Computed values

Crystal	Symmetry	System	Method	Remark	Isotropic part of the ¹¹⁵In hyperfine interaction [MHz]	¹¹⁵In dipolar hyperfine coupling T (A∥ = A_iso + 2T) [MHz]
bixbyite In2O3	Ia-3	Ga on In's site next to interstitial F, charge 0, spin 1/2, on the In site with 6 O at a mean 2.18 Å, about C1 symmetry, nucleus: In with 6 O at 2.12 to 2.32 Å, 2.32 Å from the atom with the most spin	PBEsol on HSE06 geometries	the isotropic part lacks core polarization	-64.6	-1.79